Calculated properties

formula	space group	case	method	remark	result
gallium nitride	-	defect pair of an interstitial F atom and a substitutional Ca impurity at the Ga site, charge -2, Cs symmetry, local vibrational mode: the 6th highest of 8 found about its light atoms, in a phonon gap	r2SCAN	its lab check passed, but had no case like this; further local modes may be missing	isotope shift of the harmonic wavenumber (¹⁵N in place of ¹⁴N at an N 2.40 Å from the defect's F) -4.5 cm-1
gallium phosphide	-	defect pair of a missing Ga atom and a substitutional N impurity at the P site, charge -1, C3v symmetry, local vibrational mode: the highest of 2, 2-fold degenerate	r2SCAN	the cell may be too small	isotope shift of the harmonic wavenumber (¹⁵N in place of ¹⁴N at the defect's N) -19.5 cm-1
zinc-blende ZnS	-	substitutional N impurity at the S site, charge -1, Td symmetry, local vibrational mode: the highest of 2, 3-fold degenerate	r2SCAN	-	isotope shift of the harmonic wavenumber (¹⁵N in place of ¹⁴N at the defect's N) -17.5 cm-1
CuAu-I ordered In0.5Ga0.5As	P-4m2	defect pair of a substitutional Zn impurity at the Ga site and a substitutional Si impurity at the Ga site, In and Ga in alternate (001) planes (the real alloy is mostly random), charge 0, Cs symmetry, local vibrational mode: the 3rd highest of 3	r2SCAN	-	isotope shift of the harmonic wavenumber (³⁰Si in place of ²⁸Si at the defect's Si) -9.5 cm-1
4H-silicon carbide	P63mc	defect pair of an interstitial N atom and a substitutional As impurity at the Si site, 4H polytype, charge +1, C1 symmetry, local vibrational mode: the highest of 4, mainly a stretch of C-N	r2SCAN	-	isotope shift of the harmonic wavenumber (¹⁵N in place of ¹⁴N at the defect's N) -21.3 cm-1; isotope shift of the harmonic wavenumber (¹³C in place of ¹²C at a C 1.35 Å from the defect's N) -28.6 cm-1
zircon-type ZrSiO4	-	defect pair of an interstitial H atom and a substitutional F impurity at the O site, charge 0, C1 symmetry, local vibrational mode: the 2nd highest of 4, a bend or wag of H across its bond to Si	r2SCAN	-	isotope shift of the harmonic wavenumber (¹⁸O in place of ¹⁶O at a nearby O) -1.5 cm-1
cubic BAs	F-43m	C on As's site next to a vacancy of B, charge 0, C3v symmetry, local vibrational mode: the highest of 5, 2-fold degenerate	r2SCAN	a nearby empty level may soften the modes too much; another spin is lower in r2SCAN	isotope shift of the harmonic wavenumber (¹³C in place of ¹²C at the defect's C) -20.3 cm-1
aluminum nitride	-	defect pair of the N self-interstitial and a substitutional Y impurity at the Al site, charge 0, Cs symmetry, local vibrational mode: the only one, mainly a stretch of N-N	r2SCAN	-	isotope shift of the harmonic wavenumber (¹⁵N in place of ¹⁴N at the defect's N) -21.6 cm-1; isotope shift of the harmonic wavenumber (¹⁵N in place of ¹⁴N at an N 1.35 Å from the defect's N) -22.0 cm-1
monoclinic gallium oxide	-	defect pair of a substitutional Si impurity at the Ga site and a substitutional Mg impurity at the Ga site, charge 0, at a 6-fold site of Ga and a 4-fold site of Ga, C1 symmetry, local vibrational mode: the 2nd highest of 4, mainly a stretch of O-Si	r2SCAN	its lab check passed, but had no case like this	isotope shift of the harmonic wavenumber (³⁰Si in place of ²⁸Si at the defect's Si) -10.3 cm-1; isotope shift of the harmonic wavenumber (¹⁸O in place of ¹⁶O at an O 1.65 Å from the defect's Si) -16.3 cm-1
alpha-calcium fluoride	-	defect pair of a missing F atom and a substitutional O impurity at the F site, charge -1, C2v symmetry, local vibrational mode: the 3rd highest of 3	r2SCAN	may lie within the host's longitudinal optical band	isotope shift of the harmonic wavenumber (¹⁸O in place of ¹⁶O at the defect's O) -11.9 cm-1
wurtzite ZnO	P63mc	Na on Zn's site next to S on O's site, charge +3, C1 but nearly Cs symmetry, local vibrational mode: the 5th highest of 6 found about its light atoms, in a phonon gap	r2SCAN	its lab check passed, but had no case like this; further local modes may be missing	isotope shift of the harmonic wavenumber (³⁴S in place of ³²S at the defect's S) -1.3 cm-1
cubic yttrium oxide	Ia-3	defect pair of a substitutional Si impurity at the Y site and a substitutional F impurity at the O site, charge 0, C1 symmetry, local vibrational mode: the highest of 3	r2SCAN	its lab check passed, but had no case like this	isotope shift of the harmonic wavenumber (³⁰Si in place of ²⁸Si at the defect's Si) -9.2 cm-1; isotope shift of the harmonic wavenumber (¹⁸O in place of ¹⁶O at an O 1.70 Å from the defect's Si) -1.5 cm-1
zinc-blende ZnSe	F-43m	Al on Zn's site next to N on Se's site, charge 0, C3v symmetry, local vibrational mode: the 3rd highest of 4	r2SCAN	-	isotope shift of the harmonic wavenumber (¹⁵N in place of ¹⁴N at the defect's N) -2.0 cm-1
C	Fd-3m	vacancy of C next to interstitial H, charge -2, Cs symmetry, local vibrational mode: the 2nd highest of 2, a bend or wag of H across its bond to C	r2SCAN	may depend on the cell's size and k-points	isotope shift of the harmonic wavenumber (¹³C in place of ¹²C at a C 1.10 Å from the defect's H) -4.9 cm-1
polar orthorhombic hafnium oxide	Pca21	defect pair of a substitutional Mg impurity at the Hf site and a substitutional C impurity at the O site, charge +1, at a 3-fold site of O, C1 symmetry, local vibrational mode: the 2nd highest of 2, an asymmetric O-C-O stretch	r2SCAN	its lab check passed, but had no case like this	isotope shift of the harmonic wavenumber (¹³C in place of ¹²C at the defect's C) -20.6 cm-1; isotope shift of the harmonic wavenumber (¹⁸O in place of ¹⁶O at an O 1.42 Å from the defect's C) -10.6 cm-1
hexagonal La2O3	P-3m1	Si on La's site next to interstitial H, charge 0, Cs symmetry, local vibrational mode: the 6th highest of 7	r2SCAN	its lab check passed, but had no case like this	isotope shift of the harmonic wavenumber (³⁰Si in place of ²⁸Si at the defect's Si) -3.7 cm-1; isotope shift of the harmonic wavenumber (¹⁸O in place of ¹⁶O at an O 1.68 Å from the defect's Si) -12.7 cm-1